First-principles data

1. SbOCl in P21/c: r2SCAN+rVV10 density 4.29 g/cm³, energy above competing phases 29 meV/atom, cohesive energy 3.63 eV/atom